First-principles data

formula	system	theory	remark	log10 D_eff [cm²/s] (T = 100 °C, EF = CBM, trapping at q = 0)	log10 D_eff [cm²/s] (T = 200 °C, EF = CBM, trapping at q = 0)	log10 D_eff [cm²/s] (T = 300 °C, EF = CBM, trapping at q = 0)	log10 D_eff [cm²/s] (T = 400 °C, EF = CBM, trapping at q = 0)
missing oxygen atom in the amorphous InGaZnO4 network	168-atom supercell, sample 2	DD-PBE0 + transition-state theory with r2SCAN prefactors	a learned potential made the glass; not checked against measurements	-20.1	-16.0	-13.4	-11.6